According to DFT (r2SCAN), aramayoite (Ag₃BiS₆Sb₂) has a Sb 5s-band center vs. VBM (occupied states) of -8.62 eV, an occupation n_5p per Sb atom of 2.5, an occupation n_3p per S atom of 4.7 and a S 3p-band center vs. VBM (occupied states) of -3.02 eV. According to DFT (r2SCAN), Na2Rh2US6 (C2/m) has a S 3p-band center vs. VBM (occupied states) of -3.58 eV. At the r2SCAN+rVV10 level, S₈ScTl₄Y₃ (R-3m) shows a S 3p-band center vs. VBM (occupied states) of -2.69 eV. According to r2SCAN+rVV10, BrIPa (C2/m) has a Br 4p-band center vs. VBM (occupied states) of -4.75 eV. At the r2SCAN+U+rVV10 level, Br₆CoSn₂ (C2/c) shows a Br 4p-band center vs. VBM (occupied states) of -2.42 eV. According to r2SCAN+U+rVV10, Br₆InTiV (C2) has a V 3d-band center vs. VBM (occupied states) of -1.04 eV, an occupation n_4p per Br atom of 5.4 and a Br 4p-band center vs. VBM (occupied states) of -3.27 eV. At the r2SCAN+rVV10 level, InK₃P₂ (Ibam) shows a P 3p-band center vs. VBM (occupied states) of -1.06 eV. At the r2SCAN+rVV10 level, Cs₂Hg₂P₂Se₆ (C2/m) shows a Se 4p-band center vs. VBM (occupied states) of -2.49 eV. According to DFT (r2SCAN), Cu₂S₂SeZr (C2/m) has a S 3p-band center vs. VBM (occupied states) of -4.03 eV. At the DFT (r2SCAN) level, BiCu₂KS₃ (P-1) shows a Cu 3d-band center vs. VBM (occupied states) of -2.10 eV, an occupation n_3p per S atom of 4.9 and a S 3p-band center vs. VBM (occupied states) of -3.55 eV. At the r2SCAN+U level, RbCaUI6 (P-31c) shows an I 5p-band center vs. VBM (occupied states) of -2.39 eV. At the r2SCAN+rVV10 level, TlIBr4 (C2/c) shows a Br 4p-band center vs. VBM (occupied states) of -1.98 eV.